{"compound": "ScTaIr2", "space_group": "Pm", "method": "r2SCAN", "(Vxx − Vyy)/Vzz at the Ta site": 0.50}
{"compound": "FeInO", "space_group": "#123", "method": "r2SCAN", "remark": "With all its spins parallel, the crystal lies 21 meV per spin above this order in r2SCAN+rVV10, which is far more than in the model. So its spins don't follow the model, and none of these values can be relied on", "Weiss temperature [K]": 247}
{"compound": "La2CoAu", "space_group": "#166", "method": "r2SCAN", "zz component of the Au electric-field-gradient tensor in its principal axis system [×10²¹ V/m²]": -0.33, "(Vxx − Vyy)/Vzz at the Au site": 0.00, "absolute value of the nuclear quadrupole coupling constant of gold [MHz]": 4.32, "highest nuclear quadrupole resonance frequency of gold [MHz]": 2.16}
{"compound": "Zr6NbAu", "space_group": "#139", "system": "Au-197 Moessbauer spectrometry", "method": "r2SCAN", "electric quadrupole splitting at the gold nucleus [mm/s]": 0.20, "zz component of the Au electric-field-gradient tensor in its principal axis system [×10²¹ V/m²]": 1.86, "(Vxx − Vyy)/Vzz at the Au site": 0.00}
{"compound": "La2Co3", "space_group": "#164", "method": "r²SCAN+rVV10", "zz component of the La electric-field-gradient tensor in its principal axis system [×10²¹ V/m²]": 0.97, "(Vxx − Vyy)/Vzz at the La site": 0.00, "absolute value of the nuclear quadrupole coupling constant of lanthanum [MHz]": 4.81, "highest nuclear quadrupole resonance frequency of lanthanum [MHz]": 1.03}
{"compound": "Cs2Au2Cd3", "space_group": "#12", "system": "Au-197 Moessbauer spectrometry", "method": "r2SCAN", "electric quadrupole splitting at the gold nucleus [mm/s]": 2.89, "zz component of the Au electric-field-gradient tensor in its principal axis system [×10²¹ V/m²]": 27.1, "(Vxx − Vyy)/Vzz at the Au site": 0.19}
{"compound": "Mn2FeGa", "space_group": "Imm2", "method": "r2SCAN", "minimum Mn–Ga interatomic distance [Å]": 2.61}
{"compound": "Y3IrPd2Sn3", "space_group": "#189", "method": "r2SCAN", "zz component of the Y electric-field-gradient tensor in its principal axis system [×10²¹ V/m²]": -0.52, "zz component of the Ir electric-field-gradient tensor in its principal axis system [×10²¹ V/m²]": 5.55, "(Vxx − Vyy)/Vzz at the Ir site": 0.00, "absolute value of the nuclear quadrupole coupling constant of iridium [MHz]": 109, "highest nuclear quadrupole resonance frequency of iridium [MHz]": 54.7}
{"compound": "SrAg2Au", "space_group": "R3m", "system": "197Au Mössbauer spectrum", "method": "r2SCAN", "electric quadrupole splitting at the gold nucleus [mm/s]": 2.30, "zz component of the Au electric-field-gradient tensor in its principal axis system [×10²¹ V/m²]": 21.7, "(Vxx − Vyy)/Vzz at the Au site": 0.00}
{"compound": "RbCoUS3", "space_group": "#63", "method": "r2SCAN", "spin polarization at the Fermi level [%]": -100}
{"compound": "Cs2NaIrF6", "space_group": "R-3m", "method": "r2SCAN", "zz component of the Na electric-field-gradient tensor in its principal axis system [×10²¹ V/m²]": -0.011, "absolute value of the nuclear quadrupole coupling constant of sodium [MHz]": 0.029, "highest nuclear quadrupole resonance frequency of sodium [MHz]": 0.014}
{"compound": "CoIrGe4", "space_group": "#123", "system": "Ir-193 Moessbauer spectrometry", "method": "r2SCAN", "electric quadrupole splitting at the iridium nucleus [mm/s]": -0.82, "zz component of the Ir electric-field-gradient tensor in its principal axis system [×10²¹ V/m²]": -5.29, "(Vxx − Vyy)/Vzz at the Ir site": 0.00}
{"compound": "chalcopyrite BeGeP2", "system": "germanium vacancy defect", "method": "HSE06", "remark": "further charges may be stable", "(+2/+1) level relative to the valence band maximum [eV]": 0.08, "(+2/+1) level's depth below the conduction band minimum [eV]": 1.54, "(+1/0) level relative to the valence band maximum [eV]": 0.38, "donor ionization energy (+1/0) [eV]": 1.24}
{"compound": "vanadium-gallium", "space_group": "#63", "method": "r2SCAN", "remark": "The state that began with all its spins parallel has lost its moments, and lies 14 meV per spin above this order in r2SCAN, which is far less than parallel spins do in the model. So its spins don't follow the model, and none of these values can be relied on", "Weiss temperature [K]": -174}
{"compound": "barium cuprate", "space_group": "#194", "method": "r2SCAN", "Cu local moment [Bohr magnetons]": 0.45, "O local moment [Bohr magnetons]": 0.24}
{"compound": "Pb3ZrTi2O9", "space_group": "#8", "system": "niobium on the zirconium site, in the growth regime where the defect forms most readily", "method": "r²SCAN with HSE06 band edges", "remark": "further charges may be stable", "defect formation energy E^f for a mid-gap Fermi level [eV]": -0.44}
{"compound": "sulvanite-type copper tantalum telluride", "method": "GW (G₀W₀@r²SCAN)", "calculated energy band gap [eV]": 1.9}
{"compound": "K4NaMn3Br12", "space_group": "#229", "method": "r2SCAN", "Curie point [K]": 123, "MFA critical temperature Tc [K]": 228, "Weiss temperature [K]": 228, "magnon bandwidth [meV]": 56}
{"compound": "MnNiCu2", "space_group": "#139", "method": "r²SCAN+SOC", "Mn orbital moment for magnetization along the c axis [Bohr magnetons]": 0.017, "Ni orbital moment for magnetization along the c axis [Bohr magnetons]": 0.035, "orbital contribution to the Mn magnetic moment with spins oriented along the a axis [Bohr magnetons]": 0.013}
{"compound": "Zr3Ni3Sb4", "space_group": "#220", "method": "r2SCAN", "hole-polaron mass m_pol [m_e]": 1.2}
{"compound": "SnNS", "space_group": "#14", "method": "HSE06+SOC", "Seebeck coefficient along the most conductive principal axis at 900 K without doping [μV/K]": -68}
{"compound": "Ti3Nb2In2", "space_group": "#12", "method": "r2SCAN", "Weiss temperature [K]": 14, "spin stiffness D [meV Å²]": 1280, "exchange stiffness A [pJ/m]": 2.2}
{"compound": "amorphous InGaZnO4", "system": "Cu on Ga's site, mean over sites", "method": "HSE06", "remark": "this method failed its lab check; a learned potential made the glass", "acceptor ionization energy (0/-1) [eV]": 1.09, "(0/-1) level's depth below the conduction band minimum [eV]": 1.60}
{"compound": "LaFeIrO6", "space_group": "#149", "method": "r2SCAN", "TN [K]": 174, "MFA critical temperature Tc [K]": 392, "Weiss temperature [K]": -432, "magnon bandwidth [meV]": 55, "spin-wave velocity along the fastest direction [km/s]": 7.6, "min. magnon speed [km/s]": 5.5}